Simulation summary

PBEsol run on 4H-silicon carbide (No. 186), substitutional potassium on the carbon site, 4H polytype, hexagonal (h) C site, charge +1, 2 unpaired electrons (remark: from a small supercell, whose images affect the defect strongly) finished: distance from K to Si (the 4 nearest Si) = 2.63 Å